IrSi (iridium monosilicide) in P2₁3, Ni(Ir) defect, 1 out of 16 by DFT-PBE (remark: doubtful: it includes the strain energy of another functional's geometry) => ΔE_sub 0.11 eV